DFT results

Q: What does HSE06 give for a Ga dangling bond (backed by two As and one O) with added OH near the interface of Al2O3 on cation-terminated In0.5Ga0.5As(001) (0.3 Å into the In0.5Ga0.5As from interface 2, the lower cation-terminated (001) face of In0.5Ga0.5As against Al2O3) (remark: one site in one model; the site was built around H, so may be tight; a lower structure may be missing; the passivant also bonds to other atoms; not checked against measurements)?
A: The binding energy (positive if bound) relative to a free OH radical (charge 0 before and after) is 4.32 eV, the binding energy (positive if bound) relative to a free OH radical (Fermi level at the VBM of In0.5Ga0.5As) is 3.15 eV, the binding energy (positive if bound) relative to a free OH radical (Fermi level at mid-gap of In0.5Ga0.5As) is 3.41 eV and the binding energy (positive if bound) relative to a free OH radical (Fermi level at the CBM of In0.5Ga0.5As) is 3.67 eV.